PdAu$_{2}$In$_{3}$ (Cmmm, orthorhombic), Pt$_{\mathrm{Pd}}$, on 1 of 6 sublattice sites by r²SCAN (remark: doubtful: it includes the strain energy of another functional's geometry) → substitutional energy 0.3 eV
Nb$_{2}$WCrN$_{2}$ (P4mm, tetragonal), (1 1 0) surface, film thickness 8.7 Å by PBE (remark: doubtful) → E$_{surf}$ 2.2 J m⁻²
rutile-type zirconia, Bi$_{\mathrm{Zr}}$, on 1 of 8 sublattice sites by PBEsol → calculated largest spacing between adjacent energy levels near the Fermi level 2.304 eV, calculated E$_{gap}$ (HOMO-LUMO) 0.000 eV [experiment: undoped ZrO2 (phase not stated): band gap = 5.8 eV]
TiAu$_{2}$ (I4/mmm, tetragonal) by r²SCAN → near-Fermi-level density of states (DOS, window half-width ≈ 0.2 eV) 0.451 states/eV per atom, Fermi velocity averaged over the Fermi surface 3.153 10⁵ m/s, near-E$_{F}$ spin polarization 45.40 %, max. atomic spin moment m$_{s}$ 0.392 Bohr magnetons
MoGeSi (I4mm) by LDA → near-Fermi-level density of states (DOS, window half-width ≈ 0.4 eV) 0.183 states/eV per atom
yttrium hexaboride (Pm-3m, cubic), neutral V$_{\mathrm{Y}}$, 28-site supercell by LDA → near-Fermi-level density of states (DOS, window half-width ≈ 0.4 eV) 0.063 states/eV per atom
MnPtSb (F-43m, cubic), neutral Pt$_{\mathrm{Sb}}$, relative to the pure elements, supercell of 24 atoms by PBEsol → formation energy E$_{f}$ 1.7 eV
SnGe7 (P-43m) by PBE → near-Fermi-level density of states (DOS, window half-width ≈ 0.4 eV) 0.071 states/eV per atom, G$_{VRH}$ 38.13 GPa, E$_{VRH}$ 92.70 GPa, mixing energy relative to Sn and Ge in the Fd-3m structure 29.85 meV per atom, ν (Hill average) 0.216, empirical-model Hv 5.758 GPa
GeSi$_{2}$N$_{4}$ (Pm, monoclinic), neutral V$_{\mathrm{N}}$ (site 1 of 8), 28-site supercell by PBEsol → total spin magnetic moment of the cell 0.989 Bohr magnetons, max. atomic spin moment m$_{s}$ 0.154 Bohr magnetons
Cd3HgZnSe5 (P1), Bi substituting for Se (site 4 of 6), 1 in 20 by LDA (remark: doubtful) → total spin magnetic moment of the cell 0.030 Bohr magnetons, max. atomic spin moment m$_{s}$ 0.010 Bohr magnetons
manganese sulfide (I-4m2, tetragonal), neutral S$_{\mathrm{i}}$, 32-atom host supercell, Mn-rich regime by PBE → formation energy E$_{f}$ 2.8 eV
Al$_{2}$GaP$_{3}$ (P3m1, trigonal), neutral Ga$_{\mathrm{P}}$ (next to 1 Al and 3 Ga), relative to the pure elements, supercell of 24 atoms by MACE-MPA-0 (machine-learned potential) → formation energy E$_{f}$ 1.8 eV